Within DFT-PBE, LiBOF<sub>2</sub> [Pna2<sub>1</sub>, no. 33] is found to have a formation energy of -2.8 eV/atom.
MnGeTe<sub>3</sub> [Cc, no. 9] was studied in DFT-r2SCAN, where its formation energy equals -0.2 eV/atom.